First-principles data

Formula  System  Theory  Remark  Result
amorphous In-Zn mixed oxide with a molar In-to-Zn ratio of 2:1  Zn atom (bonded to 4 O at 1.91 to 2.03 Å), pristine structure from quench run 6  LAK on r²SCAN geometries  such values missed their lab check; a learned potential made the glass; the sign means little, as η is near 1  zinc-67 quadrupolar coupling C_Q -17.4 MHz
amorphous Ga-Zn mixed oxide with a molar Ga-to-Zn ratio of 1:5  Zn atom (bonded to 4 O; 3.53 Å from the defect) at interstitial H (charge +1; as a hydroxyl; nearest metals Zn at 2.4 Å, Zn at 2.4 Å, Zn at 2.5 Å, Zn at 2.5 Å and Zn at 2.7 Å)  r2SCAN  such values missed their lab check; a learned potential made the glass  zinc-67 quadrupolar coupling C_Q 32.0 MHz; asymmetry parameter of the nuclear quadrupole interaction 0.23
amorphous Ga-Zn mixed oxide with a molar Ga-to-Zn ratio of 1:1  Zn atom (bonded to 5 O; 2.49 Å from the defect) at interstitial H (charge -1; as a hydroxyl; nearest metals Ga at 2.4 Å, Zn at 2.5 Å, Zn at 2.5 Å, Ga at 2.8 Å and Ga at 3.0 Å)  LAK on r²SCAN geometries  such values missed their lab check; a learned potential made the glass; metals trap two of the electrons; the sign means little, as η is near 1  zinc-67 quadrupolar coupling C_Q 14.0 MHz
a-InGaZnO (In:Ga:Zn = 1:3:6)  Zn atom (with a share of the trapped electrons; neighbours O at 1.94, 1.95 and 2.01 Å; nearest metal In at 2.56 Å; 3.58 Å from the defect) at interstitial H (charge -1; as a hydroxyl; nearest metals Zn at 2.3 Å, Zn at 2.4 Å, Ga at 2.6 Å, Zn at 2.6 Å and In at 3.0 Å)  HSE06 on r²SCAN geometries  such values missed their lab check; a learned potential made the glass; metals trap two of the electrons, and in HSE06 such forms are almost never as stable as charge +1; includes a lasting rearrangement of the glass  zinc-67 quadrupolar coupling C_Q 14.0 MHz; asymmetry parameter of the nuclear quadrupole interaction 0.37
amorphous In-Zn mixed oxide with a molar In-to-Zn ratio of 1:5  Zn atom (with a share of the trapped electrons; neighbours O at 1.93, 1.99 and 2.00 Å; nearest metal Zn at 2.43 Å; 2.31 Å from the defect) at interstitial H (charge -1; as a hydroxyl; nearest metals Zn at 2.0 Å, Zn at 2.3 Å, Zn at 2.5 Å, Zn at 2.5 Å and Zn at 2.8 Å)  LAK on r²SCAN geometries  such values missed their lab check; a learned potential made the glass; it may ionize in a larger cell; metals trap two of the electrons, and in HSE06 such forms are almost never as stable as charge +1  zinc-67 quadrupolar coupling C_Q 9.8 MHz; asymmetry parameter of the nuclear quadrupole interaction 0.44
amorphous In-Ga-Zn oxide (In:Ga:Zn = 5:1:6)  Zn atom (bonded to 5 O; to 4 O without the defect; 3.78 Å from the defect) at interstitial H (charge -1; as H on metal; nearest metals Zn at 1.6 Å, In at 2.6 Å, Zn at 2.7 Å, Ga at 3.1 Å and Zn at 3.1 Å)  r2SCAN  such values missed their lab check; a learned potential made the glass; usually not the lowest form at this charge; includes a lasting rearrangement of the glass  zinc-67 quadrupolar coupling C_Q -14.2 MHz; asymmetry parameter of the nuclear quadrupole interaction 0.53
a-InGaZnO (In:Ga:Zn = 1:4:1)  Zn atom (bonded to 5 O; to 4 O without the defect; 3.07 Å from the defect) at interstitial H (charge -1; as a hydroxyl; nearest metals Ga at 2.4 Å, Ga at 2.6 Å, Zn at 2.7 Å, Ga at 2.8 Å and In at 3.0 Å)  r2SCAN  such values missed their lab check; a learned potential made the glass; it may ionize in a larger cell; metals trap two of the electrons, and in HSE06 such forms are almost never as stable as charge +1  zinc-67 quadrupolar coupling C_Q 39.3 MHz; asymmetry parameter of the nuclear quadrupole interaction 0.16
a-InGaZnO (In:Ga:Zn = 1:1:4)  Zn atom (bonded to 4 O at 1.92 to 2.05 Å) (the lower in coupling of 2 such), pristine structure from quench run 5  LAK on r²SCAN geometries  such values missed their lab check; a learned potential made the glass  zinc-67 quadrupolar coupling C_Q -16.8 MHz
amorphous Ga-Zn mixed oxide with a molar Ga-to-Zn ratio of 1:2  Zn atom (bonded to 3 O at 1.88 to 1.95 Å), pristine structure from quench run 4  r²SCAN with semicore states  such values missed their lab check; a learned potential made the glass  zinc-67 quadrupolar coupling C_Q 54.1 MHz
amorphous In-Ga-Zn oxide (In:Ga:Zn = 2:1:2)  Zn atom (bonded to 4 O; 3.12 Å from the defect) at an O vacancy (charge +2; the missing O was bonded to 2 In and 1 Ga; nearest metals Ga at 2.0 Å, In at 2.4 Å, In at 2.4 Å, Zn at 3.1 Å and Ga at 3.3 Å)  LAK on r²SCAN geometries  such values missed their lab check; a learned potential made the glass  zinc-67 quadrupolar coupling C_Q 16.8 MHz
amorphous In-Zn mixed oxide with a molar In-to-Zn ratio of 1:2  Zn atom (bonded to 4 O; 3.88 Å from the defect) (the lower in coupling of 2 such) at an O vacancy (charge 0; the missing O was bonded to 4 Zn; nearest metals Zn at 1.6 Å, Zn at 1.7 Å, Zn at 1.8 Å, Zn at 2.4 Å and Zn at 3.4 Å)  LAK on r²SCAN geometries  such values missed their lab check; a learned potential made the glass  zinc-67 quadrupolar coupling C_Q 15.7 MHz
a-InGaZnO (In:Ga:Zn = 1:1:2)  Zn atom (neighbours O at 1.88, 1.89 and 1.95 Å; nearest metal Ga at 2.95 Å; 2.3 Å from the defect) at an O vacancy (charge +2; the missing O was bonded to 1 Ga and 3 Zn; nearest metals Zn at 2.2 Å, Zn at 2.3 Å, Zn at 2.3 Å, Ga at 2.7 Å and Zn at 3.2 Å)  LAK on r²SCAN geometries  such values missed their lab check; a learned potential made the glass  zinc-67 quadrupolar coupling C_Q 54.4 MHz; asymmetry parameter of the nuclear quadrupole interaction 0.16
amorphous In-Zn mixed oxide with a molar In-to-Zn ratio of 1:3  Zn atom (bonded to 4 O; 3.66 Å from the defect) at interstitial H (charge +1; as a hydroxyl; nearest metals Zn at 2.2 Å, Zn at 2.3 Å, Zn at 2.5 Å, Zn at 2.7 Å and Zn at 2.7 Å)  HSE06 on r²SCAN geometries  such values missed their lab check; a learned potential made the glass  zinc-67 quadrupolar coupling C_Q 23.6 MHz
amorphous In-Zn oxide (In:Zn = 1:1)  Zn atom (bonded to 4 O; 3.20 Å from the defect) at an O vacancy (charge 0; the missing O was bonded to 3 In; nearest metals In at 2.0 Å, In at 2.3 Å, In at 2.6 Å, Zn at 3.2 Å and Zn at 3.3 Å)  LAK on r²SCAN geometries  such values missed their lab check; a learned potential made the glass; it may ionize in a larger cell  zinc-67 quadrupolar coupling C_Q 22.5 MHz
amorphous Ga-Zn mixed oxide with a molar Ga-to-Zn ratio of 5:1  Zn atom (with a share of the trapped electrons; neighbours O at 1.96, 2.00 and 2.09 Å; nearest metal Ga at 2.45 Å; 3.05 Å from the defect) at interstitial H (charge -1; as a hydroxyl; nearest metals Ga at 2.3 Å, Ga at 2.6 Å, Ga at 2.7 Å, Zn at 3.0 Å and Ga at 3.2 Å)  r2SCAN  such values missed their lab check; a learned potential made the glass; metals trap two of the electrons; includes a lasting rearrangement of the glass  zinc-67 quadrupolar coupling C_Q 19.6 MHz; asymmetry parameter of the nuclear quadrupole interaction 0.60
amorphous Ga-Zn mixed oxide with a molar Ga-to-Zn ratio of 2:1  Zn atom (bonded to 3 O; 3.86 Å from the defect) at interstitial H (charge -1; as a hydroxyl; nearest metals Ga at 2.5 Å, Ga at 2.7 Å, Ga at 3.1 Å, Ga at 3.3 Å and Ga at 3.3 Å)  r2SCAN  such values missed their lab check; a learned potential made the glass; metals trap two of the electrons; includes a lasting rearrangement of the glass  zinc-67 quadrupolar coupling C_Q 45.8 MHz; asymmetry parameter of the nuclear quadrupole interaction 0.81